{"compound": "MnCa6O8", "space_group": "Fm-3m", "system": "(111)-oriented surface", "method": "r2SCAN", "E_surf [J/m²]": 1.67}
{"compound": "AuMn2V", "space_group": "P4/mmm", "method": "r2SCAN", "mean atomic volume [Å³/atom]": 15.2}
{"compound": "Ti3Ru5B2", "space_group": "P4/mbm", "method": "r2SCAN", "ρ [g/cc]": 8.80, "energy relative to the most stable decomposition products [meV/atom]": 22, "cohesive energy per atom [eV per atom]": 6.46, "Fermi-level density of states [per eV per atom]": 0.62}
{"compound": "IrCoSi2", "space_group": "P21/m", "system": "(111)-oriented surface, spin polarisation off", "method": "r2SCAN", "work function [eV]": 4.77}
{"compound": "ZnMgO2", "space_group": "Cmmm", "method": "SCAN", "ρ [g/cc]": 4.13}
{"compound": "WCa3Rb4O8", "space_group": "P63/mmc", "method": "r²SCAN+rVV10", "magnetic moment per atom [Bohr magnetons per atom]": 0.00}
{"compound": "Ta6Ag2N5", "space_group": "P-3m1", "method": "LDA", "ρ [g/cc]": 14.71, "energy relative to the most stable decomposition products [meV/atom]": 138, "Fermi-level density of states [per eV per atom]": 0.20}
{"compound": "PtW2Ta", "space_group": "P4/nmm", "method": "revTPSS", "formation energy [eV per atom]": -0.12}